Calculated properties

Calculations on Rb2CaH2Cl2 (I4/mmm) with r²SCAN+rVV10 yield an energy separation ΔE to the next valence band of 0.00 eV.

Calculations on Ba3V2Se8 (R-3m) with r²SCAN+rVV10 yield an energy separation ΔE to the next valence band of 0.16 eV.

Calculations on RbAuSe (Cmcm, #63) with r²SCAN+rVV10 yield an energy separation ΔE to the next valence band of 0.98 eV.

With r²SCAN+rVV10, we obtain for K₂TlInI₄ (P2/m, #10) an energy separation ΔE to the next valence band of 0.56 eV.

With r2SCAN, we obtain for Cs₂KTbF₆ (I4/m, #87) an energy separation ΔE to the next valence band of 0.00 eV.

With r2SCAN, we obtain for Ca₂Ti₇O₁₆ (R3̄, #148) an energy separation ΔE to the next valence band of 0.06 eV.

Calculations on C₁₂H₁₀CrO₃S (P2₁, #4) with r²SCAN+rVV10 yield an energy separation ΔE to the next valence band of 0.00 eV.

With r2SCAN, we obtain for Mg₃WO₆ (R3̄, #148) an energy separation ΔE to the next valence band of 0.11 eV.